diffusion Monte Carlo on cohesion (with LDA's fixed nodes, against r²SCAN) predicts that Ca<sub>2</sub>Y<sub>2</sub>BeN<sub>4</sub> [I4/mmm, no. 139] has a change in cohesive energy on going from DFT to diffusion QMC of -0.12 eV per atom.